DFT results

MgCu2In (P63/mmc), Ni substituting for Cu, 1 in 12 / r²SCAN+rVV10 / substitution energy -0.05 eV
stannite-type SnZnCu2Se4, Rh-for-Sn substitution, 1 of 4 replaced / HSE06 (remark: doubtful: it includes the strain energy of another functional's geometry) / substitution energy 1.87 eV
Ga2PdRhLa (I-4m2, #119), Si-for-Ga substitution, 1 of 10 replaced / HSE06 / substitution energy -0.45 eV
NpCu2Ge2 (I4/mmm), Ag substituting for Cu, 1 in 10 / SevenNet-0 (machine-learned potential) / substitution energy 0.23 eV